compound, space group, method, result
rubidium pentafluoroaluminate, No. 123, r2SCAN, elastic constant C11 51.8 GPa; elastic constant C12 5.5 GPa; elastic constant C13 19.6 GPa; elastic constant C33 99.8 GPa; elastic constant C44 19.0 GPa; elastic constant C66 8.7 GPa
Mg4HfTa3N8, No. 166, r2SCAN, elastic constant C11 497 GPa; elastic constant C12 114 GPa; elastic constant C13 94.1 GPa; elastic constant C33 430 GPa; elastic constant C44 128 GPa; elastic constant C14 7.0 GPa
Na3NpO4(OH)2·6H2O, No. 15, r2SCAN+rVV10, elastic constant C44 15.7 GPa; elastic constant C55 19.1 GPa; elastic constant C66 13.4 GPa; elastic constant C15 -2.8 GPa; elastic constant C25 1.2 GPa; elastic constant C35 -8.1 GPa
AgGeS2, No. 31, r2SCAN, elastic constant C11 144 GPa; elastic constant C12 39.4 GPa; elastic constant C13 50.7 GPa; elastic constant C22 75.0 GPa; elastic constant C23 33.2 GPa; elastic constant C33 41.4 GPa
Nb3WSe8, No. 8, r2SCAN+rVV10, elastic constant C46 -9.9 GPa
SrBiO2(NO3), No. 8, r2SCAN, elastic constant C46 -0.8 GPa
GaSe2, No. 1, r2SCAN+rVV10, elastic constant C24 -6.3 GPa; elastic constant C25 -2.6 GPa; elastic constant C26 -7.2 GPa; elastic constant C34 4.3 GPa; elastic constant C35 -15.8 GPa; elastic constant C36 -0.5 GPa
Nb9WO25, No. 5, r2SCAN+U, elastic constant C46 0.0 GPa
BaAg2SnSe4, No. 40, r2SCAN+rVV10, elastic constant C44 12.8 GPa; elastic constant C55 15.5 GPa; elastic constant C66 16.1 GPa
YGa2, No. 141, r2SCAN, elastic constant C11 138 GPa; elastic constant C12 56.7 GPa; elastic constant C13 43.3 GPa; elastic constant C33 196 GPa; elastic constant C44 58.6 GPa; elastic constant C66 60.7 GPa
Zr4O, No. 64, r2SCAN, elastic constant C11 232 GPa; elastic constant C12 83.1 GPa; elastic constant C13 90.0 GPa; elastic constant C22 218 GPa; elastic constant C23 59.0 GPa; elastic constant C33 206 GPa
Sc3Hf2Co2, No. 12, r2SCAN, elastic constant C11 138 GPa; elastic constant C12 59.7 GPa; elastic constant C13 61.5 GPa; elastic constant C22 151 GPa; elastic constant C23 56.5 GPa; elastic constant C33 139 GPa
Sr2FeAs2O6, No. 12, r2SCAN+U, elastic constant C46 -1.4 GPa
C2H5N4O3PZn, No. 15, r2SCAN+rVV10, elastic constant C11 23.9 GPa; elastic constant C12 13.3 GPa; elastic constant C13 14.9 GPa; elastic constant C22 106 GPa; elastic constant C23 15.9 GPa; elastic constant C33 39.6 GPa
LaSe2F, No. 2, r2SCAN, elastic constant C24 1.2 GPa; elastic constant C25 -1.9 GPa; elastic constant C26 -0.4 GPa; elastic constant C34 2.5 GPa; elastic constant C35 -11.5 GPa; elastic constant C36 2.7 GPa
Sc6PdIn2, No. 189, r2SCAN, elastic constant C11 120 GPa; elastic constant C12 54.4 GPa; elastic constant C13 51.7 GPa; elastic constant C33 104 GPa; elastic constant C44 47.3 GPa
Ca8Y, No. 139, r2SCAN, elastic constant C11 38.1 GPa; elastic constant C12 3.2 GPa; elastic constant C13 18.1 GPa; elastic constant C33 23.5 GPa; elastic constant C44 16.9 GPa; elastic constant C66 4.1 GPa
NbPd2Zn, No. 123, r2SCAN, elastic constant C11 301 GPa; elastic constant C12 98.3 GPa; elastic constant C13 155 GPa; elastic constant C33 233 GPa; elastic constant C44 106 GPa; elastic constant C66 49.5 GPa
Ca3Fe2Mo2O12, No. 1, r2SCAN+U, elastic constant C11 243 GPa; elastic constant C12 105 GPa; elastic constant C13 96.7 GPa; elastic constant C22 252 GPa; elastic constant C23 99.5 GPa; elastic constant C33 252 GPa
La8Sb5Se, No. 82, r2SCAN+rVV10, elastic constant C11 118 GPa; elastic constant C12 41.4 GPa; elastic constant C13 30.0 GPa; elastic constant C33 106 GPa; elastic constant C44 23.1 GPa; elastic constant C66 25.6 GPa
La2Rh4Ge3Sb, No. 115, r2SCAN, elastic constant C11 195 GPa; elastic constant C12 91.7 GPa; elastic constant C13 117 GPa; elastic constant C33 185 GPa; elastic constant C44 57.6 GPa; elastic constant C66 48.0 GPa
YZn2P2, No. 164, r2SCAN, elastic constant C11 138 GPa; elastic constant C12 57.6 GPa; elastic constant C13 69.4 GPa; elastic constant C33 147 GPa; elastic constant C44 50.0 GPa; elastic constant C14 13.6 GPa
CrSn(BO3)2, P-1, r2SCAN+U, elastic constant C24 -14.1 GPa; elastic constant C25 9.2 GPa; elastic constant C26 9.9 GPa; elastic constant C34 -24.7 GPa; elastic constant C35 10.5 GPa; elastic constant C36 2.4 GPa
Sr2Zn2AsP2, No. 12, r2SCAN, elastic constant C44 47.7 GPa; elastic constant C55 42.0 GPa; elastic constant C66 33.2 GPa; elastic constant C15 -6.1 GPa; elastic constant C25 3.4 GPa; elastic constant C35 -5.7 GPa